Computed values

alpha-Ta by GGA-PBE -> Poisson's ratio (Voigt–Reuss–Hill average) 0.352, longitudinal acoustic velocity (polycrystalline average) 4.144 km/s, aggregate shear-wave velocity V$_{S}$ 1.981 km/s, Debye temperature derived from elastic moduli 252.0 K; vs experiment: Poisson's ratio 0.342 (bcc), longitudinal speed of sound 4.16 km/s (300 K, Hill average of single-crystal elastic constants), transverse speed of sound 2040 m/s (polycrystal), Debye temperature 230 K (bcc, calorimetric)
tantalum silicide Ta$_{2}$Si [I4/mcm] by r²SCAN -> atomic volume 16.0 Å³/atom